DFT results

Calculations on TaW (Pm-3m) with DFT (PBEsol) yield a shear elastic modulus of 85 GPa and a tensile modulus of 231 GPa.

With r2SCAN meta-GGA, we obtain for cubic ZrOs (Pm-3m) a shear elastic modulus of 110 GPa and a tensile modulus of 283 GPa.